{"compound": "a-InGaZnO4 at a low density of 5.53 g/cm³", "system": "Ga atom (bonded to 4 O; 2.45 Å from the defect) at interstitial H (charge -1; as H on metal; nearest metals Ga at 1.5 Å, Ga at 2.5 Å, Zn at 2.8 Å, Ga at 3.3 Å and Ga at 3.4 Å)", "method": "r²SCAN", "remark": "such values missed their lab check; a learned potential made the glass; usually not the lowest form at this charge; includes a lasting rearrangement of the glass", "⁷¹Ga quadrupolar coupling constant C_Q [MHz]": 11.7, "electric-field-gradient (EFG) asymmetry η": 0.51}